* chalcopyrite GaAs0.5P0.5 (space group No. 122), As monovacancy (V_As): r2SCAN with HSE06 band edges (remark: further charges may be stable) unpaired electrons (charge +3) 0.00, unpaired electrons (charge +1) 0.00, unpaired electrons (charge -1) 0.00, unpaired electrons (charge -2) 1, unpaired electrons (charge -3) 0.00
* In2 O9 Sc4 (space group No. 165), Sc-on-In antisite (Sc_In), at the allowed chemical potentials that minimize its formation energy: r2SCAN with HSE06 band edges (remark: further charges may be stable) formation energy with Fermi level at valence band top (charge 0) -0.07 eV